When CF3CO adsorbed on the Ru(0001) surface is calculated with rev-vdW-DF2, the closest O(ads)–Ru(surf) contact is 2.04 Å, the closest C(ads)–Ru(surf) contact is 2.11 Å, the d_O–C of the adsorbed species is 1.33 Å, the C-C bond length of the adsorbed species is 1.53 Å and the maximum C–F bond distance in the adsorbate is 1.38 Å.